NdMo6As2S6 (space group #148) was studied in DFT (r2SCAN), where its E_f equals -0.80 eV atom⁻¹. Within DFT (r2SCAN), the potassium manganese sulfide KMnS2 (space group #2) is found to have a total magnetic moment per atom of 0.00 Bohr magnetons per atom. The (100) surface of K2NiSnSe4 (space group I4/mcm) (no spin) was studied in DFT (r2SCAN), where its E_surf equals 0.23 J m⁻². Within DFT (PBEsol), the titanium silver gold carbide Ti4Ag2Au3C3 (space group #194) is found to have an E_f of -0.57 eV atom⁻¹. the intermetallic RhPd4In4Ga(11-20) surface (space group #160) was studied in DFT (r2SCAN) (remark: on (11−20), next to Rh), where its E_a(H2* dissociation, r2SCAN) equals 0.05 eV and its transition-state energy E_TS for dissociative adsorption of H2 (r²SCAN) equals -0.03 eV. Cr5Te6 (space group R-3) was studied in DFT (r2SCAN), where its E_f equals -0.44 eV atom⁻¹. the magnesium tungsten nitride Mg3WN4 (space group #186) was studied in hybrid DFT (HSE06), where its calculated direct band gap equals 4.73 eV and its D_calc equals 5.07 g/cm³. Neutral V_Bi in CaY4AgAlBi (space group #69) (bismuth chemical potential at its upper limit) was studied in DFT (PBEsol), where its energy of formation equals 3.72 eV. Within DFT (r2SCAN), the intermetallic AcSn3(10-10) surface (space group #194) is found to have a vacuum work function of 2.93 eV. the scandium vanadium oxide ScV2O4 (space group #141) was studied in DFT (r2SCAN), where its modulus of elasticity in shear equals 48 GPa and its E equals 134 GPa. Within r²SCAN+rVV10, CsCuUTeSe2 (space group #63) is found to have a calculated E_g of 0.61 eV. Within DFT (r2SCAN), Cu3MgCdIn3Si4S16 (space group #7) is found to have a D_calc of 3.46 g/cm³, an E_hull (compound itself excluded from the hull) of 20 meV per atom and a cohesive energy of the solid of 3.90 eV atom⁻¹. Within DFT (r2SCAN), the (210) surface of Mo3Al2C (space group P4132) is found to have an E_surf of 2.42 J m⁻². Within r²SCAN+D4, Ti2NbCl3 (space group C2/m) is found to have a D_calc of 4.16 g/cm³, an E_hull (compound itself excluded from the hull) of 152 meV per atom and a total DOS at the Fermi energy of 0.21 per eV per atom. Within DFT (r2SCAN), the lanthanum magnesium oxide La2MgO2 (space group #139) is found to have a volume of 25.6 Å³/atom. Within DFT (r2SCAN), monoclinic fergusonite lutetium niobate is found to have an E_f of -3.43 eV atom⁻¹.